When AlInZnZr [Pmmm] (element: Zr) is calculated with PBEsol, harmonic, the root-mean-square displacement of Zr along one axis at 298 K by PBEsol is 0.065 Å.